Computed values

[PBEsol] CdIn₂PbCl₆ (R3, rhombohedral): Debye temperature ΘD from the average sound velocity = 126.5 K
[PBEsol] CsRbCdZrO₄ (I4̄, tetragonal): Debye temperature ΘD from the average sound velocity = 175.6 K
[PBEsol] Cs₂Li₂SeTe (P4mm, tetragonal): Debye temperature ΘD from the average sound velocity = 168.8 K
[PBEsol] Pb2Ge3 (Imma): Debye temperature ΘD from the average sound velocity = 175.3 K
[PET-OMAD-S (machine-learned potential)] TaNbN₂ (Fmmm, orthorhombic): Debye temperature ΘD from the average sound velocity = 563.4 K
[HSE06] Ta₂GeSi₃ (P4mm, tetragonal): Debye temperature ΘD from the average sound velocity = 554.1 K
[HSE12s] YAg₂GaS₄ (I4̄, tetragonal): Debye temperature ΘD from the average sound velocity = 204.8 K
[PBEsol] Al₂GeS (I4̄2d, tetragonal): Debye temperature ΘD from the average sound velocity = 391.2 K